crystal; space group; method; electron effective mass [m_e]
GaInS2; C2/c; r²SCAN+rVV10; 0.29
Ir2Cs3H9; P63/mmc; r²SCAN; 1.90
BPS4; I222; r²SCAN+rVV10; 1.00
Sn4CaTe5; Immm; r²SCAN+rVV10; 0.14
Rb4H2IBr; P2/m; r²SCAN+rVV10; 0.49
Ba3O2Br2; C2/m; r²SCAN+rVV10; 0.91
K3Er2YSe6; C2/m; r²SCAN+rVV10; 0.52
InIrZrMg; F-43m; r²SCAN; 1.10
C14H18N4Se2; P-1; r²SCAN+rVV10; 12.00
Tl2KRb3F6; C2/m; r²SCAN; 0.62
HgUBr6; P-1; r²SCAN+U; 24.00
SnAg2CaS4; I222; r²SCAN; 0.36
NpCuI6; C2/m; r²SCAN+rVV10; 3.60
cubic antiperovskite Rb3OBr; -; r²SCAN+rVV10; 0.37
GaMnCa2S5; Cmc21; r²SCAN; 1.00
Cs2Tl3AgF12; R-3m; r²SCAN; 0.65
TiCu2KCl8; P-1; r²SCAN+U+rVV10; 6.50
C9H7NS; P212121; r²SCAN+rVV10; 5.40
RbOH; P21/m; r²SCAN; 0.45
C15H15N3O5S; P-1; r²SCAN+rVV10; 23.00
LiPF; P-3m1; r²SCAN+rVV10; 0.35
UAmO4; R-3m; r²SCAN+U; 4.30
Mo4Li2O13; P-1; r²SCAN; 5.60
Ir3Ca2O8; C2/m; r²SCAN; 3.30
K3Nb(O2)4; I-42m; r²SCAN; 3.30
BeRb2F4; Pnma; r²SCAN; 0.51
RhSc3Li3O8; R-3m; r²SCAN; 8.50
C13H13N3O2; P21; r²SCAN+rVV10; 4.70
Ta3WP6O24; R3; r²SCAN+U; 6.10
In2MnSe3S; P1; r²SCAN+rVV10; 0.24
C16H17BrO4; P21; r²SCAN+rVV10; 18.00
GaNaBr3; P21/m; r²SCAN+rVV10; 1.10